Simulation summary

With HSE06 (relaxed in HSE06), we obtain for F on O's site in amorphous In-Zn oxide (In:Zn = 5:1) (at an O site originally bonded to In at 2.06 Å, In at 2.13 Å, In at 2.24 Å) (remark: a learned potential made the glass; not checked against measurements; one site in one model) a Fermi level, counted upwards from the conduction band minimum, at which the ion takes two electrons and parts into a neutral O vacancy and a distant ion (charge +1) of 0.84 eV.